Computed values

Q: What does r2SCAN+rVV10 give for HgMn₃Se₃Te [P3m1] (ferromagnetic (112̄0) planes stacked antiferromagnetically)?
A: The cell volume per atom is 27.0 Å3/atom.

Q: What does MACE-MPA-0 (machine-learned potential) give for CaIn5O8 [F-43m]?
A: The formation energy from the elements is -1.88 eV per atom.